Computed values

At the harmonic transition-state theory on rev-vdW-DF2 level, the reaction Si2H6* → 2 SiH3* on Co/Si-terminated CoSi(100) precovered with 1.9 (Cp) per nm² (in-plane cell area 1.56 nm²) (remark: this method missed its lab check on clean surfaces' barriers) shows a log10 of the reverse rate constant in s⁻¹ at 300 °C, per site at unit coverages of 5.0 and a log10 γ (reaction probability per gas-phase collision with the surface, no blocking by the layer, 300 °C) of 0.0.